First-principles data

[r2SCAN+rVV10 shifted to the HSE06 gap] Cs2Hg3I8 (space group Cm): refractive index extrapolated to infinite wavelength = 2.11, optical dielectric constant = 4.46, index of refraction at 589 nm = 2.27, long-wavelength Δn = 0.114, refractive-index anisotropy at 589 nm = 0.154, E_onset (direct absorption, α = 1/μm) = 2.66 eV
[r2SCAN meta-GGA] F6 Li2 Sn1 Zn1 (space group R3, #146): electron effective mass in the ab plane = 0.89 m_e, electron mass parallel to the c-axis = 0.66 m_e